First-principles data

| compound | system | functional | remark | core-level Ga 2p3/2 binding energy (from the vacuum level of the adsorbate-free surface, calibrated to one measured line) [eV] |
|---|---|---|---|---|
| a-InGaZnO4 functionalized with OH at 6.9 groups/nm² | Ga atom (in CH3Ga; bonded to C, and to 3 O of the surface) of the adsorbed product of the step O-H* + O-GaMe2* → (O)2GaMe* + CH4 (earlier: GaMe3 binds at O-H and loses Me as CH4), coverage 0.86 per nm² | PBEsol ΔSCF on r2SCAN+rVV10 geometries | its lab check passed, but had no case like this; one small patch, and a learned potential made the glass; the surface is metastable, as it has a lower form; its calibration, in a metal, may not carry over; the product may have lower forms | 1121.94 |